Relaxed structures from a DFT study of a Si dangling bond (backed by three O) near the interface of SiO2 on Si(001)

They can include metastable forms and reference structures, such as a clean host or a free molecule. Learned potentials proposed many of the starting structures, and made any amorphous part.

A reaction's end (H7O87Si166, net moment 1 μB), relaxed in r2SCAN:
260
Lattice="12.1738 0 0 0 12.1738 0 -0.3008 0.1299 29.8115" pbc="T T T"
O 0.98 8.322 0.001
O 5.982 6.062 0.102
Si 9.371 11.243 0.107
O 3.822 1.382 0.212
Si 2.474 8.947 0.407
Si 2.272 0.915 0.537
O 10.43 10.083 0.476
Si 4.494 5.542 0.639
Si 11.741 7.671 0.632
Si 7.126 10.559 0.626
Si 5.3 1.916 0.698
Si 11.918 3.904 0.729
Si 7.47 6.609 0.672
Si 9.57 3.276 0.893
O 9.888 0.298 1.01
Si 2.333 10.977 1.685
Si 3.529 7.333 1.823
Si 6.125 0.073 1.923
Si 1.126 2.428 1.944
Si 7.213 8.583 1.93
Si 10.918 9.427 1.921
Si 8.423 4.958 2.035
Si 12.113 5.862 1.983
Si 4.833 3.729 2.072
Si 9.672 1.387 2.217
Si 4.184 11.556 3.148
Si 5.335 8.004 3.24
Si 0.523 10.413 3.165
Si 2.927 3.135 3.314
Si 1.775 6.636 3.26
Si 9.049 9.088 3.329
Si 7.814 0.683 3.433
Si 11.592 1.777 3.447
Si 6.653 4.279 3.412
Si 10.257 5.55 3.386
Si 1.132 8.545 4.543
Si 3.553 1.216 4.562
Si 6 6.175 4.643
Si 4.76 9.799 4.63
Si 10.884 3.674 4.692
Si 2.372 4.912 4.723
Si 8.449 10.956 4.669
Si -0.041 12.106 4.723
Si 7.213 2.476 4.789
Si 9.659 7.339 4.759
Si 1.787 0.606 6.019
Si 5.338 1.831 6.022
Si 0.527 4.303 6.047
Si 4.208 5.526 6.04
Si 11.528 7.968 6.02
Si 2.936 9.153 5.973
Si 6.601 10.365 6.012
Si 10.267 11.553 6.047
Si 9.072 3.069 6.079
Si 7.807 6.733 6.06
Si 9.674 1.225 7.399
Si 1.148 2.451 7.369
Si 4.782 3.674 7.383
Si 8.434 4.9 7.414
Si -0.068 6.132 7.392
Si 3.571 7.351 7.38
Si 7.209 8.557 7.411
Si 10.883 9.753 7.419
Si 2.362 10.963 7.382
Si 5.99 12.191 7.38
Si 7.826 0.637 8.735
Si 11.498 1.854 8.744
Si 2.961 3.077 8.741
Si 4.176 11.571 8.75
Si 6.604 4.27 8.76
Si 10.274 5.521 8.751
Si 1.757 6.724 8.75
Si 5.391 7.938 8.77
Si 9.045 9.144 8.774
Si 0.534 10.392 8.759
Si -0.073 0.051 10.119
Si 3.565 1.244 10.094
Si 7.235 2.456 10.117
Si 10.899 3.689 10.106
Si 2.375 4.897 10.115
Si 5.988 6.091 10.134
Si 9.639 7.305 10.138
Si 1.125 8.548 10.095
Si 4.787 9.765 10.121
Si 8.435 10.997 10.104
Si 2.949 9.136 11.448
Si 1.747 0.66 11.484
Si 5.393 1.844 11.451
Si 9.064 3.101 11.469
Si 0.567 4.275 11.473
Si 4.172 5.492 11.524
Si 7.814 6.679 11.509
Si 11.48 7.929 11.462
Si 6.611 10.397 11.468
Si 10.259 11.626 11.459
Si 9.68 1.296 12.828
Si -0.036 6.101 12.81
Si 7.188 8.549 12.792
Si 10.832 9.771 12.775
Si 2.332 10.962 12.773
Si 5.996 12.225 12.838
Si 1.185 2.482 12.894
Si 4.807 3.634 12.858
Si 8.444 4.865 12.918
Si 3.534 7.345 12.857
Si 8.988 9.199 14.126
Si 0.5 10.333 14.098
Si 4.139 11.549 14.14
Si 7.83 0.75 14.173
Si 11.495 1.907 14.217
Si 10.349 5.519 14.186
Si 1.736 6.689 14.248
Si 5.375 7.977 14.172
Si 3.045 3.009 14.294
Si 6.582 4.225 14.285
Si 9.715 7.405 15.446
Si 8.365 11.064 15.447
Si -0.101 12.164 15.436
Si 5.977 6.161 15.496
Si 1.05 8.54 15.55
Si 3.588 1.098 15.64
Si 10.916 3.723 15.633
Si 2.503 4.889 15.608
Si 4.774 9.78 15.56
Si 7.158 2.398 15.764
Si 7.938 6.598 16.668
Si 10.276 11.438 16.731
Si 1.778 0.09 16.826
Si 2.828 9.33 16.82
Si 6.437 10.927 16.793
Si 8.897 3.567 16.907
Si 0.675 4.314 16.924
Si 11.257 8.462 16.886
Si 5.54 1.052 17.004
Si 4.307 5.569 17.02
O 8.3 5.077 17.157
O 10.747 9.961 17.262
O 2.302 10.794 17.338
O 0.416 5.753 17.638
H 4.798 4.336 17.707
H 10.031 0.145 17.905
O 7.831 7.634 17.924
O 1.01 3.28 18.146
O 3.052 8.397 18.157
O 6.877 10.167 18.195
O 1.303 0.693 18.276
O 9.265 3.126 18.443
O 11.374 7.851 18.395
Si 4.13 7.283 18.669
Si 7.009 8.68 18.835
Si 11.74 6.359 18.87
O 10.389 5.502 19.041
O 5.515 8.085 18.975
Si 1.584 2.08 19.055
Si 4.601 1.359 19.196
O 3.194 2.213 19.233
Si 9.683 4.172 19.622
H 1.685 11.097 19.742
O 4.294 12.029 19.78
O 3.72 6.643 20.11
O 5.616 2.137 20.19
O 0.475 6.39 20.183
O 7.819 8.819 20.224
O 0.79 1.985 20.46
O 10.778 3.437 20.52
O 8.399 4.638 20.453
O 2.06 10.777 20.57
O 6.064 5.72 20.815
Si 3.488 11.38 21.047
O 10.585 0.885 21.126
O 7.993 1.465 21.065
O 8.72 11.144 21.14
Si 11.539 2.204 21.196
Si 4.683 6.357 21.39
H 1.78 8.873 21.388
Si 6.546 2.026 21.509
Si 7.259 4.923 21.541
Si 9.107 0.447 21.647
Si 8.129 9.694 21.55
Si 0.585 6.978 21.682
O 4.257 10.145 21.726
H 11.789 10.602 21.848
O 1.78 8.039 21.878
O 11.317 7.623 22.037
O 6.724 3.508 22.13
O 3.319 0.364 22.167
O 5.06 7.708 22.185
O 4.004 5.245 22.346
O 6.746 9.807 22.364
O 9.215 9.026 22.52
O 5.846 1.055 22.613
O 0.856 5.704 22.637
Si 5.251 9.25 22.612
O 11.784 2.637 22.734
O 7.771 5.832 22.782
Si 4.319 1.126 23.183
O 3.896 2.678 23.159
O 9.964 4.553 23.197
Si 10.407 8.217 23.218
O 9.027 0.562 23.262
Si 3.882 4.222 23.59
Si 11.006 3.509 23.857
Si 8.959 5.638 23.863
O 9.752 7.02 24.102
Si 1.101 5.311 24.177
O 11.309 9.118 24.227
O 4.984 9.407 24.21
O 2.465 4.48 24.311
O 11.289 0.218 24.463
O 4.231 0.429 24.65
Si 9.848 0.936 24.594
O -0.087 4.344 24.719
O 5.052 4.483 24.688
O 10.118 2.519 24.772
O 1.162 6.664 25.039
O 1.691 11.968 24.956
O 4.809 7.027 25.139
O 8.401 5.098 25.272
Si 5.438 8.48 25.462
O 7.066 8.467 25.609
Si 0.217 12.138 25.604
Si 3.085 12.256 25.742
Si 11.186 9.355 25.835
O 9.052 0.442 25.888
Si 4.953 5.594 25.864
O 9.591 9.407 26.085
O -0.245 10.732 26.301
Si 1.126 7.364 26.49
O 2.263 8.514 26.519
O 0.316 1.3 26.56
O 11.867 8.117 26.647
Si 8.078 9.246 26.615
O 2.912 1.377 26.712
Si 7.759 5.057 26.745
O 3.327 10.99 26.714
O 3.684 5.23 26.777
O 6.288 5.723 26.755
O 7.46 10.734 26.809
O 4.826 8.95 26.891
O 7.471 3.532 27.181
Si 8.277 12.081 27.178
Si 3.334 9.47 27.259
Si 1.564 1.909 27.448
O 1.755 3.529 27.614
O 1.39 6.191 27.598
O 7.267 1.016 27.762
Si 2.481 4.987 27.815
O 8.739 5.859 27.763
O 8.181 8.46 28.022
Si 7.289 2.5 28.402
O 9.329 11.718 28.352
Si 8.747 7.14 28.791
O 1.283 1.189 28.876
O 3.031 9.391 28.85
H -0.157 4.274 29.132
O 5.897 2.605 29.24
H 6.038 10.474 29.195
O 8.565 2.779 29.349
O 3.162 5.136 29.282
O 10.277 7.412 29.323

A reaction's end (H7O87Si166, net moment 1 μB), relaxed in r2SCAN:
260
Lattice="12.1738 0 0 0 12.1738 0 -0.3008 0.1299 29.8115" pbc="T T T"
O 0.982 8.333 -0.002
O 5.983 6.07 0.099
Si 9.36 11.248 0.117
O 3.821 1.395 0.199
Si 2.47 8.957 0.439
Si 2.275 0.921 0.55
O 10.426 10.096 0.486
Si 4.498 5.551 0.65
Si 11.739 7.685 0.638
Si 7.118 10.566 0.637
Si 5.299 1.928 0.696
Si 11.914 3.91 0.739
Si 7.466 6.617 0.689
Si 9.566 3.289 0.901
O 9.875 0.322 0.991
Si 2.327 10.987 1.705
Si 3.525 7.335 1.837
Si 6.118 0.084 1.927
Si 7.206 8.59 1.941
Si 10.915 9.435 1.933
Si 1.124 2.433 1.952
Si 8.419 4.966 2.047
Si 12.107 5.871 1.986
Si 4.83 3.735 2.078
Si 9.664 1.395 2.218
Si 0.516 10.419 3.179
Si 4.181 11.563 3.159
Si 2.925 3.137 3.321
Si 1.766 6.638 3.268
Si 5.331 8.006 3.253
Si 9.045 9.092 3.338
Si 7.811 0.687 3.438
Si 6.648 4.283 3.422
Si 10.255 5.555 3.395
Si 11.585 1.779 3.45
Si 3.548 1.22 4.575
Si 1.126 8.546 4.553
Si 4.755 9.802 4.641
Si 10.88 3.674 4.7
Si 2.365 4.912 4.731
Si 5.994 6.176 4.657
Si 8.442 10.96 4.679
Si 12.124 12.111 4.735
Si 7.208 2.478 4.799
Si 9.652 7.341 4.769
Si 1.78 0.608 6.029
Si 5.334 1.831 6.034
Si 4.2 5.525 6.05
Si 11.522 7.968 6.03
Si 2.93 9.152 5.983
Si 6.596 10.364 6.024
Si 9.066 3.07 6.089
Si 0.522 4.3 6.058
Si 7.802 6.731 6.073
Si 10.259 11.556 6.059
Si 9.665 1.226 7.41
Si 1.141 2.45 7.382
Si 4.774 3.673 7.392
Si 8.427 4.899 7.425
Si 12.096 6.13 7.4
Si 3.563 7.349 7.386
Si 7.201 8.555 7.419
Si 10.875 9.752 7.429
Si 2.354 10.962 7.388
Si 5.985 12.191 7.389
Si 7.819 0.633 8.748
Si 11.49 1.853 8.759
Si 2.954 3.073 8.754
Si 6.596 4.267 8.77
Si 10.266 5.517 8.764
Si 1.747 6.72 8.758
Si 5.383 7.93 8.777
Si 9.037 9.139 8.783
Si 0.527 10.389 8.768
Si 4.168 11.568 8.756
Si -0.081 0.046 10.13
Si 3.556 1.238 10.106
Si 7.227 2.453 10.131
Si 10.892 3.688 10.124
Si 2.362 4.894 10.127
Si 5.976 6.085 10.149
Si 1.114 8.541 10.105
Si 4.776 9.758 10.128
Si 8.428 10.988 10.115
Si 9.628 7.3 10.151
Si 1.74 0.654 11.494
Si 5.384 1.837 11.46
Si 9.057 3.094 11.481
Si 0.559 4.27 11.49
Si 4.159 5.485 11.537
Si 7.802 6.673 11.522
Si 11.471 7.919 11.471
Si 2.94 9.129 11.455
Si 6.601 10.385 11.473
Si 10.252 11.614 11.467
Si 9.677 1.283 12.834
Si -0.043 6.098 12.829
Si 7.169 8.54 12.807
Si 10.822 9.756 12.787
Si 2.319 10.951 12.78
Si 5.987 12.21 12.837
Si 1.175 2.473 12.91
Si 4.79 3.623 12.864
Si 8.436 4.86 12.927
Si 3.52 7.339 12.87
Si 8.977 9.183 14.138
Si 0.491 10.318 14.115
Si 4.127 11.536 14.144
Si 7.823 0.729 14.17
Si 11.491 1.882 14.238
Si 10.343 5.505 14.204
Si 5.352 7.973 14.194
Si 3.036 2.989 14.315
Si 6.564 4.221 14.285
Si 1.729 6.689 14.275
Si 5.971 6.156 15.508
Si 9.706 7.392 15.464
Si 8.361 11.05 15.453
Si -0.11 12.134 15.459
Si 10.902 3.697 15.641
Si 2.495 4.879 15.62
Si 1.038 8.541 15.586
Si 4.748 9.782 15.588
Si 3.563 1.064 15.657
Si 7.145 2.384 15.74
Si 7.932 6.574 16.682
Si 6.434 10.912 16.794
Si 10.259 11.428 16.75
Si 8.87 3.537 16.891
Si 0.661 4.298 16.914
Si 11.233 8.466 16.904
Si 2.81 9.34 16.862
Si 1.759 12.231 16.859
Si 5.541 1.032 16.974
Si 4.304 5.556 17.034
O 8.264 5.043 17.169
O 10.723 9.957 17.32
O 2.263 10.77 17.531
O 0.374 5.747 17.613
H 4.796 4.36 17.784
H 10.009 0.146 17.916
O 7.831 7.596 17.961
O 1.02 3.321 18.188
O 3.059 8.418 18.227
O 6.878 10.153 18.206
O 1.271 0.719 18.28
O 9.212 3.073 18.435
O 11.349 7.838 18.42
Si 4.154 7.288 18.665
Si 11.662 6.318 18.823
Si 7.029 8.671 18.844
O 10.307 5.47 18.973
O 5.529 8.08 19.029
Si 4.615 1.375 19.142
Si 1.579 2.093 19.056
O 3.193 2.189 19.245
H 2.084 10.725 19.361
Si 9.648 4.131 19.585
O 4.317 12.018 19.758
O 5.614 2.132 20.168
O 0.334 6.266 20.188
O 3.7 6.73 20.169
O 7.838 8.832 20.239
O 2.168 10.665 20.358
O 0.802 1.986 20.476
O 10.78 3.434 20.475
O 8.389 4.59 20.464
H 1.88 9.741 20.707
O 6.071 5.716 20.781
H 2.481 7.822 20.846
Si 3.604 11.369 21.036
O 10.585 0.9 21.146
O 7.976 1.475 21.088
Si 11.542 2.219 21.181
O 8.723 11.169 21.179
O 1.704 8.248 21.27
Si 4.718 6.342 21.398
Si 6.521 2.027 21.499
Si 7.253 4.907 21.534
Si 0.552 7.085 21.546
Si 8.137 9.714 21.559
Si 9.108 0.478 21.674
O 4.253 10.086 21.715
O 11.395 7.846 22
O 3.272 0.303 22.145
O 6.675 3.509 22.132
O 5.069 7.684 22.223
O 4.018 5.219 22.314
O 6.74 9.822 22.362
O 5.782 1.043 22.574
O 0.993 5.979 22.624
O 9.201 9.052 22.556
Si 5.277 9.227 22.641
O 11.795 2.681 22.711
O 7.744 5.842 22.766
O 3.824 2.661 23.138
O 9.894 4.514 23.149
Si 4.266 1.117 23.171
Si 10.427 8.269 23.22
O 9.033 0.626 23.286
Si 3.851 4.211 23.569
Si 11.004 3.55 23.823
Si 8.949 5.641 23.833
O 9.822 6.989 24.008
Si 1.116 5.436 24.138
O 2.425 4.517 24.245
O 4.978 9.404 24.222
O 11.314 9.144 24.256
O 11.296 0.226 24.468
O 4.191 0.416 24.626
Si 9.873 0.976 24.618
O -0.123 4.5 24.6
O 5.013 4.47 24.67
O 10.188 2.554 24.795
O 1.679 11.938 24.987
O 1.209 6.731 25.07
O 4.793 7.025 25.13
O 8.404 5.148 25.259
Si 5.428 8.47 25.485
O 7.053 8.469 25.621
Si 0.205 12.143 25.631
Si 3.075 12.255 25.762
O 9.074 0.483 25.906
Si 4.929 5.584 25.853
Si 11.17 9.366 25.87
O 9.572 9.387 26.079
O 11.895 10.749 26.336
Si 1.128 7.395 26.538
O 0.315 1.313 26.565
O 2.247 8.561 26.567
Si 8.062 9.262 26.63
O 2.905 1.394 26.701
Si 7.756 5.08 26.74
O 6.269 5.714 26.729
O 11.856 8.126 26.669
O 3.36 11.006 26.735
O 3.652 5.228 26.75
O 7.461 10.761 26.774
O 4.817 8.94 26.908
O 7.485 3.551 27.169
Si 8.278 12.101 27.183
Si 3.341 9.491 27.305
Si 1.562 1.917 27.463
O 1.745 3.539 27.614
O 1.386 6.204 27.619
O 8.72 5.904 27.748
O 7.269 1.04 27.752
Si 2.475 4.994 27.827
O 8.16 8.492 28.042
Si 7.29 2.523 28.402
O 9.317 11.707 28.352
Si 8.736 7.165 28.808
O 1.289 1.183 28.878
O 3.048 9.416 28.888
H -0.164 4.276 29.139
O 5.892 2.621 29.228
H 6.04 10.485 29.196
O 8.565 2.806 29.343
O 3.18 5.143 29.273
O 10.273 7.438 29.316

A reaction's end (H7O87Si166, net moment 1 μB), relaxed in r2SCAN:
260
Lattice="12.1738 0 0 0 12.1738 0 -0.3008 0.1299 29.8115" pbc="T T T"
O 0.988 8.331 0.009
O 5.993 6.072 0.107
Si 9.38 11.25 0.117
O 3.833 1.39 0.215
Si 2.481 8.954 0.421
Si 2.283 0.924 0.546
O 10.442 10.093 0.486
Si 4.505 5.554 0.648
Si 11.749 7.68 0.639
Si 7.136 10.566 0.633
Si 5.311 1.924 0.704
Si 11.931 3.911 0.737
Si 7.481 6.619 0.677
Si 9.583 3.288 0.9
O 9.895 0.311 1.012
Si 2.342 10.986 1.694
Si 3.54 7.342 1.835
Si 6.134 0.08 1.929
Si 7.223 8.59 1.938
Si 10.928 9.434 1.931
Si 1.139 2.435 1.952
Si 8.434 4.968 2.04
Si 12.124 5.871 1.988
Si 4.843 3.737 2.078
Si 9.682 1.396 2.223
Si 0.534 10.418 3.174
Si 4.195 11.561 3.156
Si 2.939 3.141 3.322
Si 1.786 6.641 3.268
Si 5.347 8.013 3.25
Si 9.059 9.095 3.336
Si 7.824 0.69 3.437
Si 11.605 1.78 3.45
Si 6.664 4.287 3.416
Si 10.269 5.557 3.39
Si 3.564 1.221 4.57
Si 6.013 6.182 4.649
Si 1.145 8.549 4.552
Si 4.771 9.806 4.642
Si 10.899 3.677 4.69
Si 2.385 4.917 4.73
Si 8.459 10.963 4.675
Si -0.031 12.11 4.73
Si 7.224 2.483 4.792
Si 9.672 7.345 4.764
Si 1.798 0.608 6.024
Si 5.35 1.838 6.026
Si 0.537 4.306 6.049
Si 4.223 5.531 6.045
Si 11.54 7.972 6.026
Si 2.948 9.154 5.986
Si 6.614 10.375 6.022
Si 9.09 3.069 6.073
Si 7.821 6.738 6.065
Si 10.276 11.557 6.053
Si 9.682 1.229 7.402
Si 1.155 2.454 7.37
Si 4.796 3.68 7.388
Si 8.459 4.898 7.405
Si -0.057 6.134 7.395
Si 3.583 7.349 7.391
Si 7.223 8.562 7.416
Si 10.895 9.757 7.424
Si 2.374 10.966 7.392
Si 6.003 12.203 7.39
Si 7.838 0.65 8.749
Si 11.506 1.855 8.746
Si 2.967 3.083 8.736
Si 6.638 4.266 8.748
Si 10.288 5.52 8.753
Si 1.764 6.717 8.759
Si 5.407 7.938 8.775
Si 9.059 9.147 8.78
Si 0.543 10.395 8.766
Si 4.189 11.577 8.757
Si -0.065 0.056 10.125
Si 3.569 1.258 10.09
Si 7.253 2.473 10.139
Si 10.909 3.688 10.11
Si 2.376 4.886 10.127
Si 6.033 6.082 10.114
Si 9.653 7.303 10.14
Si 1.134 8.545 10.096
Si 4.801 9.767 10.125
Si 8.447 11.002 10.105
Si 5.392 1.857 11.448
Si 2.957 9.14 11.443
Si 1.758 0.672 11.484
Si 9.088 3.124 11.498
Si 0.564 4.25 11.496
Si 4.219 5.472 11.476
Si 7.837 6.684 11.522
Si 11.492 7.919 11.464
Si 6.629 10.394 11.472
Si 10.264 11.635 11.464
Si 9.686 1.304 12.844
Si -0.023 6.089 12.816
Si 3.607 7.324 12.784
Si 7.217 8.552 12.811
Si 10.827 9.763 12.761
Si 2.33 10.97 12.766
Si 5.986 12.227 12.814
Si 1.17 2.455 12.939
Si 4.803 3.643 12.863
Si 8.48 4.898 12.963
Si 7.801 0.775 14.142
Si 1.844 6.623 14.143
Si 0.49 10.32 14.071
Si 4.139 11.551 14.125
Si 5.385 7.987 14.162
Si 9.014 9.212 14.156
Si 11.483 1.846 14.29
Si 3.041 3.012 14.318
Si 6.58 4.242 14.283
Si 10.395 5.557 14.266
Si 1.274 8.51 15.316
Si 8.33 11.102 15.414
Si 5.999 6.185 15.492
Si 9.811 7.493 15.547
Si 12.003 12.045 15.517
Si 3.571 1.082 15.625
Si 2.51 4.904 15.636
Si 4.782 9.791 15.55
Si 7.121 2.4 15.745
Si 10.924 3.709 15.681
Si 7.969 6.617 16.661
Si 1.752 0.086 16.811
Si 2.844 9.347 16.804
Si 6.428 10.94 16.779
Si 10.103 11.515 16.842
Si 8.858 3.551 16.89
H 0.121 9.1 16.945
Si 5.51 1.048 17.01
Si 0.651 4.421 16.97
Si 4.337 5.58 17.03
O 8.284 5.074 17.119
Si 10.909 8.689 17.326
O 2.285 10.795 17.317
O 0.289 5.898 17.597
H 4.832 4.356 17.728
O 10.168 10.091 17.695
H 9.88 0.442 17.814
O 7.828 7.624 17.943
O 3.047 8.398 18.142
O 1.265 0.85 18.161
O 1.039 3.463 18.245
O 6.874 10.172 18.176
O 9.121 3.057 18.434
Si 4.139 7.306 18.662
O 11.058 7.835 18.698
Si 7.013 8.695 18.831
Si 11.589 6.323 18.894
Si 1.578 2.157 19.042
O 10.311 5.364 18.959
O 5.516 8.103 18.989
Si 4.569 1.351 19.214
O 3.19 2.249 19.242
Si 9.598 4.076 19.606
O 4.222 12.037 19.803
O 5.618 2.102 20.199
O 0.333 6.218 20.201
O 3.698 6.736 20.153
O 7.811 8.835 20.226
O 0.776 2.001 20.44
O 10.696 3.352 20.501
O 8.358 4.611 20.461
O 1.99 10.869 20.617
O 6.055 5.744 20.81
H 2.421 7.831 20.985
H 1.679 10.029 20.983
O 8.016 1.514 21.111
O 8.67 11.174 21.137
Si 3.437 11.381 21.082
O 10.601 0.84 21.175
Si 11.533 2.177 21.19
Si 4.692 6.373 21.412
Si 6.541 2.028 21.524
Si 7.234 4.923 21.549
O 1.666 8.092 21.536
Si 8.125 9.71 21.55
Si 0.529 6.933 21.63
Si 9.104 0.452 21.673
O 4.27 10.148 21.718
O 6.668 3.523 22.137
O 11.338 7.647 22.076
O 3.331 0.367 22.212
O 5.033 7.717 22.227
O 3.997 5.252 22.342
O 6.758 9.786 22.393
O 9.246 9.068 22.499
O 5.861 1.058 22.64
O 0.89 5.733 22.644
Si 5.251 9.27 22.63
O 11.788 2.67 22.712
O 7.756 5.836 22.782
Si 4.334 1.132 23.211
O 3.911 2.687 23.181
O 9.972 4.594 23.187
Si 10.404 8.247 23.233
O 9.022 0.535 23.29
Si 3.889 4.231 23.597
Si 11.007 3.532 23.837
Si 8.951 5.658 23.861
O 9.722 7.055 24.1
Si 1.11 5.328 24.185
O 11.31 9.145 24.238
O 4.977 9.435 24.227
O 2.472 4.496 24.319
O 11.307 0.25 24.467
Si 9.859 0.951 24.6
O 4.253 0.448 24.685
O 10.11 2.541 24.741
O -0.087 4.363 24.708
O 5.061 4.516 24.686
O 1.169 6.683 25.046
O 1.706 11.988 24.976
O 4.809 7.054 25.151
O 8.404 5.11 25.27
Si 5.442 8.506 25.476
O 7.07 8.491 25.616
Si 0.229 12.165 25.614
Si 11.193 9.38 25.848
Si 3.099 12.276 25.768
O 9.084 0.471 25.912
Si 4.958 5.618 25.87
O 9.598 9.423 26.095
O -0.24 10.759 26.309
Si 1.136 7.385 26.499
O 2.275 8.534 26.524
O 0.325 1.326 26.57
Si 8.084 9.268 26.624
O 2.922 1.399 26.733
Si 7.766 5.075 26.747
O 11.878 8.14 26.652
O 3.332 11.01 26.741
O 3.691 5.246 26.78
O 6.296 5.745 26.756
O 7.471 10.759 26.807
O 4.835 8.972 26.907
O 7.476 3.553 27.189
Si 8.292 12.1 27.188
Si 3.342 9.488 27.276
Si 1.571 1.93 27.463
O 1.761 3.551 27.623
O 1.4 6.211 27.605
O 7.281 1.035 27.769
Si 2.49 5.006 27.824
O 8.748 5.882 27.758
O 8.185 8.48 28.03
Si 7.301 2.518 28.41
O 9.338 11.723 28.362
Si 8.754 7.157 28.795
O 1.288 1.207 28.887
O 3.038 9.396 28.864
H -0.146 4.28 29.139
O 5.908 2.618 29.248
H 6.051 10.48 29.2
O 3.173 5.154 29.288
O 10.285 7.426 29.326
O 8.579 2.798 29.352
